DFT results

| Formula | Space group | System | Theory | Calculated bandgap energy [eV] | experimental value |
|---|---|---|---|---|---|
| PtTiZr₂Si₄ | Pm, monoclinic | - | HSE06 hybrid DFT | 0.00 | - |
| ordered In₀.₅Ga₀.₂₅Al₀.₂₅P | Cm, monoclinic | -3.6% biaxial strain in the (100) plane | evGW0@PBEsol | 1.45 | unstrained In0.5Ga0.25Al0.25P (alloy, F-43m): band gap 2.25 eV (disordered alloy, at direct-indirect crossover composition) |
| ScSbSe₃ | P2₁/m, monoclinic | - | HSE06+D3(BJ) | 0.99 | - |
| Al₅Ga₂P₇ | R3m, rhombohedral | - | HSE06 hybrid DFT | 2.12 | - |
| Co₆MgP₄ | P6̄m2, hexagonal | - | r2SCAN meta-GGA | 0.00 | - |
| Cd2SiO4 | P-3m1 | - | vdW-DF-cx | 1.27 | - |
| ordered LiGa₀.₅Al₀.₅O₂ | I4̄, tetragonal | - | DFT (PBEsol) | 4.09 | - |
| AgPS | Pnma, orthorhombic | +2.4% biaxial strain in the (001) plane, other dimensions held | HSE06 hybrid DFT | 0.84 | - |
| IrSnTe4 | C2/m | - | HSE06 hybrid DFT | 0.00 | - |
| RbCl3 | R-3m | on the lattice of KCl3 | DD-r2SCANH | 6.15 | - |
| NiCu₂ScB | P4/mmm, tetragonal | - | HSE06 hybrid DFT | 0.00 | - |
| AlBN2 | P3m1 | -1% biaxial strain in the (0001) plane | HSE06 hybrid DFT | 5.52 | - |